Pca2_1 ZrO₂ (101) slab in vacuum (8 cation layers), unpassivated film, in-plane lattice biaxially strained by -3%, c is the polar axis, surface names follow its pre-relaxation polarization | r2SCAN+rVV10 (remark: this method missed its lab check; the film left that phase as it relaxed, and what it became depends on the search) | Δd_7,8/d_bulk (cation layers counted from the positive-polarization face): -9.6 %
Pca2_1 HfO₂ (101) slab in vacuum (8 cation layers), polar axis [001], F-substituted surfaces, 3 O per 36 Å² on each face exchanged for 2 F apiece | r2SCAN+rVV10 (remark: not checked against measurements; it may have no barrier to the lower form; only metastable) | Δd_7,8/d_bulk (cation layers counted from the positive-polarization face): 1.4 %